DFT results

Ru (0001), bare, reaction Ta(NMe2)5 → Ta(NMe2)4* + NMe2* (Ta(NMe2)5 = pentakis(dimethylamido)tantalum) at a full inhibitor layer of butanethiol (bound by BuSH → C4H9S* + ½ H2; 5.7 per nm²), 1.57 nm² supercell, gas pressure 10 Pa
functional: transition-state theory on optB88-vdW//r2SCAN+rVV10
remark: not checked against measurements; a surface atom is drawn up, over an unknown barrier; from a constrained structure, not a true saddle; the final products' energy is unknown; the top may be a constrained point on the way into the layer; with estimated vibrations
log10 of net reaction events per site per second at 150 °C, disregarding competing reactions: -74.2
log10 of net reaction events per site per second at 250 °C, disregarding competing reactions: -61.3
log10 of net reaction events per site per second at 350 °C, disregarding competing reactions: -52.4

OH-terminated amorphous SiO₂ (4.1 OH nm⁻²), reaction O-H* + HfCp(NMe2)3 → O-Hf(NMe2)3* + CpH (HfCp(NMe2)3 = (cyclopentadienyl)tris(dimethylamido)hafnium), 1.45 nm² supercell, gas pressure 10 Pa
functional: transition-state theory on r2SCAN+rVV10
remark: this method missed its lab check on sticking probabilities; a lower path may exist; includes a surface proton's move; one patch of a glass that a learned potential made; the slab has a lower form; with estimated vibrations
log10 of net reaction events per site per second at 150 °C, disregarding competing reactions: -8.7
log10 of net reaction events per site per second at 250 °C, disregarding competing reactions: -8.0
log10 of net reaction events per site per second at 350 °C, disregarding competing reactions: -7.5
log10 of net reaction events per site per second at 450 °C, disregarding competing reactions: -7.1

a-Si₃N₄ slab terminated by NH₂ (4.3 nm⁻²) and NH (4.3 nm⁻²), reaction N-H* + Hf(NMe2)4 → N-Hf(NMe2)3* + HNMe2 (Hf(NMe2)4 = tetrakis(dimethylamido)hafnium), 1.16 nm² supercell, gas pressure 10 Pa
functional: transition-state theory on ωB97M-V//r2SCAN+rVV10
remark: r2SCAN+rVV10 missed its lab check on sticking probabilities; crowded by its periodic images; includes a surface proton's move; its edge-sharing tetrahedra may be unusually reactive; one patch of a glass that a learned potential made; the adsorbed molecule has a nearly broken bond; the slab has a lower form
log10 of net reaction events per site per second at 150 °C, disregarding competing reactions: 3.9
log10 of net reaction events per site per second at 250 °C, disregarding competing reactions: 2.6
log10 of net reaction events per site per second at 350 °C, disregarding competing reactions: 1.1
log10 of net reaction events per site per second at 450 °C, disregarding competing reactions: 0.1

hydroxylated (1̄11) surface of monoclinic ZrO₂, with 4.5 bridging OH groups per nm², reaction Ru(tmm)(CO)3 → Ru(tmm)(CO)2* + CO (Ru(tmm)(CO)3 = tricarbonyl(trimethylenemethane)ruthenium) at a full inhibitor layer of bis(dimethylamino)dimethylsilane (bound by SiMe2(NMe2)2 + H* → SiC4H12N* + C2H7N; 2.3 per nm²), less one molecule per cell,, 1.33 nm² supercell, gas pressure 10 Pa
functional: transition-state theory on HSE06-D3(BJ)//r2SCAN+rVV10
remark: not checked against measurements; an unconfirmed saddle; with estimated vibrations
log10 of net reaction events per site per second at 150 °C, disregarding competing reactions: -7.6
log10 of net reaction events per site per second at 250 °C, disregarding competing reactions: -6.2
log10 of net reaction events per site per second at 350 °C, disregarding competing reactions: -5.2

W (110), bare, reaction [C5H4N]* + Hf(NEtMe)4 → NEtMe* + [C5H4N]Hf(NEtMe)3* (Hf(NEtMe)4 = tetrakis(ethylmethylamido)hafnium) at a full inhibitor layer of pyridine (bound by pyridine → C5H4N* + ½ H2; 4.7 per nm²), 1.48 nm² supercell, gas pressure 10 Pa
functional: transition-state theory on rev-vdW-DF2//r2SCAN+rVV10
remark: not checked against measurements; a structure isn't fully relaxed; from a constrained structure, not a true saddle; the final products' energy is unknown; with estimated vibrations
log10 of net reaction events per site per second at 150 °C, disregarding competing reactions: -76.6
log10 of net reaction events per site per second at 250 °C, disregarding competing reactions: -63.4
log10 of net reaction events per site per second at 350 °C, disregarding competing reactions: -54.3

OH-terminated amorphous HfO₂ (6.7 OH nm⁻²), reaction BuPO3H2 → PC4H10O3* + H* (BuPO3H2 = butylphosphonic acid), 1.19 nm² supercell, gas pressure 10 Pa
functional: transition-state theory on rev-vdW-DF2//r2SCAN+rVV10
remark: this method missed its lab check on sticking probabilities; no saddle was found; one patch of a glass that a learned potential made; the product can fall back, so it assumes a further step that takes 1 s
log10 of net reaction events per site per second at 150 °C, disregarding competing reactions: 4.3
log10 of net reaction events per site per second at 250 °C, disregarding competing reactions: 2.2
log10 of net reaction events per site per second at 350 °C, disregarding competing reactions: -1.0
log10 of net reaction events per site per second at 450 °C, disregarding competing reactions: -3.3

clean TiN(100), reaction Ru(dmbd)(CO)3 → Ru(CO)3* + dmbd* (Ru(dmbd)(CO)3 = tricarbonyl(2,3-dimethylbutadiene)ruthenium) at a full inhibitor layer of trimethoxy(propyl)silane (bound by Si(nPr)(OMe)3 → SiC5H13O2* + CH3O*; 1.7 per nm²), less one molecule per cell,, 1.78 nm² supercell, gas pressure 10 Pa
functional: transition-state theory on optB88-vdW//r2SCAN+rVV10
remark: not checked against measurements; a by-product's leaving isn't counted; an unconfirmed saddle; its electronic state is in doubt; with estimated vibrations
log10 of net reaction events per site per second at 150 °C, disregarding competing reactions: -0.1
log10 of net reaction events per site per second at 250 °C, disregarding competing reactions: 1.4
log10 of net reaction events per site per second at 350 °C, disregarding competing reactions: 0.6

amorphous Al2O3 with 7.2 OH per nm², reaction O-H* + MoO2Cl2 → O-MoO2Cl* + HCl at a full inhibitor layer of CF3C2H4SH (bound by CF3C2H4SH + OH* → C3H4SF3* + H2O; 2.7 per nm²), 1.11 nm² cell, gas at 10 Pa
functional: transition-state theory on optB88-vdW//r2SCAN+rVV10
remark: not checked against measurements; an unconfirmed saddle; one patch of a glass that a learned potential made; the separated products may be too high; the slab has a lower form; with estimated vibrations
log10 of net reaction events per site per second at 250 °C, disregarding competing reactions: -0.7
log10 of net reaction events per site per second at 400 °C, disregarding competing reactions: -0.5
log10 of net reaction events per site per second at 550 °C, disregarding competing reactions: -0.4

bare Cu(111), reaction HfCl4 → HfCl3* + Cl* at a full inhibitor layer of acetic acid (bound by AcOH → C2H3O2* + ½ H2; 6.7 per nm²), 1.48 nm² cell, gas at 10 Pa
functional: transition-state theory on rev-vdW-DF2//r2SCAN+rVV10
remark: not checked against measurements; from a constrained structure, not a true saddle; the inhibitors move aside, over an unknown barrier; the top may be a constrained point on the way into the layer; with estimated vibrations
log10 of net reaction events per site per second at 150 °C, disregarding competing reactions: 4.0
log10 of net reaction events per site per second at 250 °C, disregarding competing reactions: 2.9
log10 of net reaction events per site per second at 350 °C, disregarding competing reactions: 0.6

OH-terminated amorphous TiO₂ (4.1 OH nm⁻²), reaction O-[C4H12NSi]* + HfCl4 → O-HfCl3* + [C4H12NSi]Cl* at a full inhibitor layer of bis(dimethylamino)dimethylsilane (bound by SiMe2(NMe2)2 + H* → SiC4H12N* + C2H7N; 2.0 per nm²), 1.46 nm² supercell, gas pressure 10 Pa
functional: transition-state theory on rev-vdW-DF2//r2SCAN+rVV10
remark: not checked against measurements; one patch of a glass that a learned potential made; the product can fall back, so it assumes a further step that takes 1 s; with estimated vibrations
log10 of net reaction events per site per second at 150 °C, disregarding competing reactions: -7.5
log10 of net reaction events per site per second at 250 °C, disregarding competing reactions: -8.7
log10 of net reaction events per site per second at 350 °C, disregarding competing reactions: -9.6

bare Mo(110), reaction MoO2(acac)2 → C10H13MoO6* + H* (by C-H scission; MoO2(acac)2 = bis(acetylacetonato)dioxomolybdenum) at a full inhibitor layer of (dimethylamino)trimethylsilane (bound by SiMe3(NMe2) → SiC5H14N* + ½ H2; 2.0 per nm²), 1.54 nm² cell, gas at 10 Pa
functional: transition-state theory on optB88-vdW//r2SCAN+rVV10
remark: not checked against measurements; a higher saddle may lie on the way; an unconfirmed saddle; the inhibitors move aside, over an unknown barrier; with estimated vibrations
log10 of net reaction events per site per second at 150 °C, disregarding competing reactions: 4.2
log10 of net reaction events per site per second at 250 °C, disregarding competing reactions: 4.1
log10 of net reaction events per site per second at 350 °C, disregarding competing reactions: 4.1

W native oxide, modeled as a-WO₃ with 4.1 OH/nm², reaction O-H* + Hf(NMe2)4 → O-Hf(NMe2)3* + HNMe2 (Hf(NMe2)4 = tetrakis(dimethylamido)hafnium) at a full inhibitor layer of bis(dimethylamino)dimethylsilane (bound by SiMe2(NMe2)2 + 2 H* → SiC4H13N* + C2H7N; 2.0 per nm²), less one molecule per cell,, 1.46 nm² supercell, gas pressure 10 Pa
functional: transition-state theory on HSE06-D3(BJ)//r2SCAN+rVV10
remark: not checked against measurements; from a constrained structure, not a true saddle; one patch of a glass that a learned potential made; the true top may be higher; with estimated vibrations
log10 of net reaction events per site per second at 150 °C, disregarding competing reactions: -6.6
log10 of net reaction events per site per second at 250 °C, disregarding competing reactions: -6.4
log10 of net reaction events per site per second at 350 °C, disregarding competing reactions: -6.2